CrZr$_{2}$NbN$_{4}$ (P4/mmm, no. 123) by r2SCAN => formation enthalpy -1.41 eV per atom
rhombohedral chromium(III) sulfide by r2SCAN => crystal density 3.86 g cm⁻³, energy relative to competing phases -52 meV/atom, cohesive energy E$_{c}$ 4.21 eV per atom [observed: density = 3.77 g/cm³ (rhombohedral); Cr2S3 (phase not stated): cohesive energy = 4.05 eV per atom (heats of formation)]
AgSn2IrS6 (C2/m) by HSE06 => calculated direct band gap 1.41 eV
Na$_{3}$Mg$_{2}$PBr$_{4}$ (R$\bar{3}$m, no. 166) by derived from G0W0 with the Bethe-Salpeter equation (from r²SCAN) => calculated absolute deviation of the optical gap from 4.4 eV 0.68 eV